Calculated properties

We ran LDA on WMo3Te8 in Pmm2 (+1.5% shear strain between [010] and [001]) and found that its calculated direct band gap is 0.736 eV.

When monoclinic Sc$_3$Y$_2$N$_5$ in No. 12 (ε_[100] = -1.5%, uniaxial) is calculated with PET-OMAD-S (machine-learned potential), the average volume per atom is 12.3 Å^3/atom.

We ran WC on tetragonal TiAl$_2$SrO$_6$ in No. 123 (remark: doubtful: it includes the strain energy of another functional's geometry) and found that its ΔE$_f$ is -2.92 eV/atom.

When cubic CaZrO3 in Pm-3m is calculated with HSE06@PBE, the calculated direct band gap is 5.654 eV.

When cubic SnBaO$_3$ (under uniaxial strain of +1.5% in the [110] direction, other dimensions fixed) is calculated with PET-OMat-S (machine-learned potential), the strain energy per atom is 2.478 meV per atom and the applied uniaxial stress (σ > 0 for tension) is 3.564 GPa.

We ran rigid-ion Morse (force field) on rhombohedral Co$_2$Mn$_3$O$_5$ in No. 166 (biaxially strained by -2.25% in the (11$\bar{2}$0) plane) and found that its average volume per atom is 10.1 Å^3/atom.

When Sn4PbSi3 in Pmm2 is calculated with LDA, the average volume per atom is 28.9 Å^3/atom.

We ran PET-MAD-S 1.6 (machine-learned potential) on trigonal MoTiN$_2$ in No. 156 (-4.5% (10$\bar{1}$0) biaxial strain, out-of-plane dimension fixed) and found that its strain energy per atom is 98.13 meV per atom and its mean in-plane stress (negative in compression) is -38.96 GPa.

When monoclinic V$_2$CuN$_2$O$_{10}$ in No. 14 is calculated with PBE+U, the average volume per atom is 14.3 Å^3/atom.

When orthorhombic Ti$_2$PbSrO$_6$ in No. 44 (ε_[001] = +3%, uniaxial) is calculated with PBE, the average volume per atom is 12.9 Å^3/atom.

We ran PBE on tetragonal CuInH$_2$O$_2$ in No. 115 and found that its lattice constant a is 4.850 angstrom, its unit cell dimension c is 2.888 angstrom, its ρ is 5.191 g/cm3, its average nearest-neighbor distance ⟨d$_{NN}$⟩ is 1.467 angstrom, its smallest first-neighbour distance of indium is 2.431 angstrom and its longest In bond length in the first coordination shell is 2.981 angstrom.

We ran r²SCAN+D3(BJ) on trigonal Ga$_4$SeS$_3$ in No. 156 (biaxially strained by +1.5% in the (0001) plane) and found that its average volume per atom is 22.8 Å^3/atom.